First-principles data

TiMnO<sub>4</sub> (I-4m2), vanadium incorporated on the manganese sublattice, 1 of 5 replaced | mBEEF (remark: doubtful: it includes the strain energy of another functional's geometry) | substitution energy E<sub>sub</sub> -1.9 eV
Cd<sub>2</sub>Hg<sub>3</sub>S<sub>3</sub>Se<sub>2</sub> (Imm2) | r2SCAN+D3(BJ)-ATM | theoretical minimum vertical band gap 0.235 eV